DFT results

[r2SCAN] Hf2Ir3Ti (space group Immm, No. 71) (remark: metallic, and in good metals electrons carry most of the heat): bulk modulus divided by modulus of rigidity = 2.48, longitudinal speed of sound = 4.61 km s⁻¹, transverse sound velocity = 2.36 km s⁻¹, mean acoustic wave velocity = 2.65 km s⁻¹, ΘD = 307 K, glass limit of κ_lat = 0.79 W/(m·K)
[r2SCAN] Ga3Ge4Sr2Zn (space group P-4m2, No. 115): shear modulus of elasticity = 27.7 GPa, modulus of elasticity in tension = 72.1 GPa, Poisson ratio = 0.30, ρ_calc = 5.74 g/cm³, hydrostatic bulk modulus = 61.0 GPa, universal anisotropic index = 1.4
[r2SCAN] AsF5Sr (space group Pbcm, No. 57): electron DOS effective mass = 1.3 m_e, NC (300 K) = 3.7e+19 cm^-3, energy of the next conduction band above the lowest one = 0.07 eV, effective mass (holes) = 3.1 m_e, hole density-of-states effective mass = 3.6 m_e, VB effective density of states at 300 K = 1.7e+20 cm^-3
[r2SCAN] La2P3Rh4Sc (space group P-4m2, No. 115): electronic DOS at the Fermi energy = 0.60 per eV per atom